| Compound | System | Theory | Remark | Transition-state Bader charge of the reacting Si atom [e] | Transition-state Bader charge of the reacting F atom [e] | Transition-state Bader charge of the reacting B atom [e] | Transition-state Bader charge of the reacting Cl atom [e] |
|---|---|---|---|---|---|---|---|
| F-covered amorphous SiO2 (4.1 F atoms/nm²) | ligand transfer F* + BCl3 → Cl* + BFCl2, which hands Cl to a top Si atom (originally bonded to 3 O and 1 F), lateral cell area of 1.45 nm² | r2SCAN+rVV10 | one patch of a glass that a learned potential made | 3.32 | -0.87 | 2.17 | -0.68 |